First-principles data

* Li2MnCoP2 in No. 115, -1% biaxial strain in the (001) plane: GGA-PBE perpendicular strain ε⊥ along the (001) normal 0.686 %
* Ruddlesden–Popper K2NiF4: vdW-DF-cx calculated energy band gap 0.47 eV